the gas-phase reaction [Zr(vinyl)4]2 → 2 Zr(vinyl)4 by PBE0-D3(BJ) (remark: not checked against measurements) => dissociation enthalpy at 298 K 70.6 kJ/mol, reaction entropy at 298 K and 1 bar 224 J/(mol K)